First-principles data

We ran r²SCAN on hafnium replacing yttrium (Hf_Y) in orthorhombic AlCo₂YC (Cmcm) (1 out of 6) and found that its density of electronic states g(E) within roughly 0.4 eV on either side of the Fermi level is 0.544 states/eV per atom.

When a neutral gallium-on-aluminum antisite (Ga_Al) (13-fold site) in trigonal Al₆Ga₂Ru (P31m) (calculated in a cell of 27 atoms) is calculated with PBEsol, the density of electronic states g(E) within roughly 0.4 eV on either side of the Fermi level is 0.287 states/eV per atom.

We ran HSE06 on a neutral V vacancy in V3Mn (Pm-3n) (32-atom cell) and found that its density of electronic states g(E) within roughly 0.4 eV on either side of the Fermi level is 0.716 states/eV per atom.

We ran PBEsol+D3 on Bi substituting for Sb in SrCu2AsSb (P4/nmm) (1 in 8) and found that its density of electronic states g(E) within roughly 0.4 eV on either side of the Fermi level is 0.352 states/eV per atom.

We ran LDA on L12 Co₃Ta and found that its density of electronic states g(E) within roughly 0.4 eV on either side of the Fermi level is 1.134 states/eV per atom.

When antimony replacing germanium (Sb_Ge) in hexagonal Hf₃GeN₂ (P6₃/mmc) (x_Sb = 16.7%) is calculated with BEEF-vdW, the density of electronic states g(E) within roughly 0.4 eV on either side of the Fermi level is 0.316 states/eV per atom.

When cubic GaSr₃O (Pm-3m) is calculated with TM, the density of electronic states g(E) within roughly 0.4 eV on either side of the Fermi level is 0.679 states/eV per atom.

When a neutral vacant oxygen site (Va_O) (next to 2 Ta) in tetragonal TaSr₂O₄ (I4/mmm) (calculated in a cell of 35 atoms) is calculated with N12, the density of electronic states g(E) within roughly 0.4 eV on either side of the Fermi level is 0.270 states/eV per atom.

We ran r²SCAN on cadmium replacing magnesium (Cd_Mg) in cubic Au₂YMg (Fm-3m) (1 out of 8) and found that its density of electronic states g(E) within roughly 0.4 eV on either side of the Fermi level is 0.497 states/eV per atom.

When triclinic Co₄ZrHf₅Sc₄ (P1) is calculated with WC, the density of electronic states g(E) within roughly 0.4 eV on either side of the Fermi level is 1.135 states/eV per atom.

When Al substituting for In in HfRuRhIn (F-43m) (1 in 8) is calculated with PBEsol, the density of electronic states g(E) within roughly 0.4 eV on either side of the Fermi level is 0.183 states/eV per atom.

When Sc3Zr (C2/m) is calculated with HSE03+SOC, the density of electronic states g(E) within roughly 0.4 eV on either side of the Fermi level is 1.332 states/eV per atom.

We ran HSE06 on a neutral vacant lanthanum site (Va_La) in rhombohedral La₃MgBa₃Se₈ (R-3m) (calculated in a cell of 30 atoms) and found that its density of electronic states g(E) within roughly 0.4 eV on either side of the Fermi level is 0.095 states/eV per atom.

We ran LDA on gallium replacing cobalt (Ga_Co) in CaF2-type CoSi₂ (1 out of 8) and found that its density of electronic states g(E) within roughly 0.4 eV on either side of the Fermi level is 0.245 states/eV per atom.

When Pd20Te7 (R-3) is calculated with r²SCAN, the density of electronic states g(E) within roughly 0.4 eV on either side of the Fermi level is 0.420 states/eV per atom.

We ran HSE12s on a neutral indium-on-zirconium antisite (In_Zr) (14-fold site) in hexagonal In₂MnZr₆ (P-62m) (calculated in a cell of 27 atoms) and found that its density of electronic states g(E) within roughly 0.4 eV on either side of the Fermi level is 0.840 states/eV per atom.

When silver replacing platinum (Ag_Pt) (site 2 of 3) in tetragonal ZnPt₄Ca₂Si₃ (P-4m2) (1 out of 16) is calculated with optB88-vdW, the density of electronic states g(E) within roughly 0.4 eV on either side of the Fermi level is 0.488 states/eV per atom.

When Br substituting for W in WAlO4 (Cmmm) (1 in 4) is calculated with HSE06 (remark: doubtful: the average over energy may be far from the value at the Fermi level itself, and can even change the other way), the density of electronic states g(E) within roughly 0.4 eV on either side of the Fermi level is 0.171 states/eV per atom.

We ran HSE06 on monoclinic Sc₅GeTe₅ (C2/m) and found that its density of electronic states g(E) within roughly 0.4 eV on either side of the Fermi level is 0.247 states/eV per atom.

We ran r2SCAN+D3(BJ)+SOC on sodium replacing hafnium (Na_Hf) in tetragonal Ir₉ZrHf₂ (P4/mmm) (1 out of 4) and found that its density of electronic states g(E) within roughly 0.4 eV on either side of the Fermi level is 0.791 states/eV per atom.

We ran r²SCAN on gallium replacing silicon (Ga_Si) (next to 4 Hf, 2 Si and 3 Zr) in orthorhombic ordered Hf₀.₅Zr₀.₅Si (Amm2) (1 out of 12) and found that its density of electronic states g(E) within roughly 0.4 eV on either side of the Fermi level is 0.279 states/eV per atom.

We ran r2SCAN+D3(BJ) on a neutral magnesium-on-indium antisite (Mg_In) in tetragonal ordered Mg₁.₅Zn₀.₅In (P4/mmm) (calculated in a cell of 24 atoms) and found that its density of electronic states g(E) within roughly 0.4 eV on either side of the Fermi level is 0.365 states/eV per atom.

When monoclinic Bi₄Rh (C2/m) is calculated with vdW-DF-cx, the density of electronic states g(E) within roughly 0.4 eV on either side of the Fermi level is 0.548 states/eV per atom.

We ran r²SCAN on Pd7WAl16 (P4/mmm) (far pair) and found that its density of electronic states g(E) within roughly 0.4 eV on either side of the Fermi level is 0.389 states/eV per atom and its E(pair) − E(isolated defects) is -0.168 eV.

When niobium replacing hafnium (Nb_Hf) in monoclinic HfTe₃ (P2₁/m) (1 out of 8) is calculated with rVV10, the density of electronic states g(E) within roughly 0.4 eV on either side of the Fermi level is 0.338 states/eV per atom.

When hexagonal AlTi₂ (P6₃/mmc) is calculated with HSE06, the density of electronic states g(E) within roughly 0.4 eV on either side of the Fermi level is 0.725 states/eV per atom.

When rhombohedral InNi₈Ca₃ (R3m) is calculated with rMS-RPBEl, the density of electronic states g(E) within roughly 0.4 eV on either side of the Fermi level is 0.830 states/eV per atom.

We ran HSE06 on a neutral vacant titanium site (Va_Ti) (site 4 of 4) in rhombohedral Al₂WTi₄C₃ (R3m) (calculated in a cell of 40 atoms) and found that its density of electronic states g(E) within roughly 0.4 eV on either side of the Fermi level is 0.287 states/eV per atom.

When Sc4NiPt3Cu4Sn4 (P-43m) is calculated with PBEsol, the density of electronic states g(E) within roughly 0.4 eV on either side of the Fermi level is 0.364 states/eV per atom and the ΔH_mix relative to ScPtCuSn (F-43m) and ScNiCuSn (F-43m) is 1.199 meV per atom.

When a neutral vacant zinc site (Va_Zn) (3-fold site) in orthorhombic Zn₄Pt₄Sr₃ (Immm) (calculated in a cell of 33 atoms) is calculated with GAM, the density of electronic states g(E) within roughly 0.4 eV on either side of the Fermi level is 0.354 states/eV per atom.

When orthorhombic Al₄CuIr₃La₂ (C222) is calculated with PBEsol, the density of electronic states g(E) within roughly 0.4 eV on either side of the Fermi level is 0.686 states/eV per atom.

When palladium replacing gold (Pd_Au) (site 3 of 3) in tetragonal Ga₃CuAu₄La₂ (P-4m2) (x_Pd = 5%) is calculated with PBEsol, the density of electronic states g(E) within roughly 0.4 eV on either side of the Fermi level is 0.555 states/eV per atom.